{"compound": "InGa2Al2SbAs4", "space_group": "Cm, #8", "method": "AM05", "remark": "doubtful: the gap is so narrow that the bands may be inverted", "conduction-band effective mass [m_0]": 0.03}